{"formula": "calcium indium oxide", "sg": "Fd-3m", "xc": "PBEsol", "computed minimum direct band gap [eV]": 2.082, "measured": "CaIn2O4 (Pnma): band gap = 3.2 eV (powder, approximate, RuO2-loaded photocatalyst)"}
{"formula": "Ti2PtCuAl2", "sg": "P-6m2", "xc": "EAM (force field)", "volume [A^3/atom]": 16.0}
{"formula": "AlIrCuTa", "sg": "Pmmm", "xc": "WC", "density of electronic states g(E) within roughly 0.2 eV on either side of the Fermi level [states/eV per atom]": 0.542, "mean Fermi velocity ⟨v_F⟩ [10⁵ m/s]": 5.364}
{"formula": "RhIr2Fe", "sg": "I-4m2", "case": "P = 4 GPa", "xc": "PBEsol", "volume [A^3/atom]": 13.1}